Computed values

ScLiSTe (Pmm2, no. 25), -3% biaxial strain parallel to (001) by PET-OMat-S (machine-learned potential) (remark: without LO-TO splitting) → ω_max(Γ) 425 cm-1
MoW2O9 (P-3m1, no. 164) by PET-OMat-S (machine-learned potential) (remark: without LO-TO splitting) → ω_max(Γ) 981 cm-1
SnSiC2 (P-4m2) by GGA-PBEsol (remark: without LO-TO splitting) → ω_max(Γ) 706 cm-1
Cd4TeSe3 (P-43m), on the lattice of Hg4TeSe3 by PET-OMAD-S (machine-learned potential) (remark: without LO-TO splitting) → ω_max(Γ) 169 cm-1